* Ag₂MgSe₄Si (space group #121): HSE06 with spin-orbit coupling where it matters, averaged at 300 K, over all directions average hole effective mass (HSE06) 1.03 m₀
* ordered MgTe₀.₇₅S₀.₂₅ (space group #215): HSE06 with spin-orbit coupling where it matters, averaged at 300 K, over all directions average hole effective mass (HSE06) 1.03 m₀
* Al₂Mg₂Se₅ (space group #164), carriers: holes: HSE06 with spin-orbit coupling where it matters, averaged at 300 K, over all directions average hole effective mass (HSE06) 0.90 m₀
* stannite-type CuGaS₄Zn₂: HSE06 with spin-orbit coupling where it matters, averaged at 300 K, over all directions average hole effective mass (HSE06) 0.95 m₀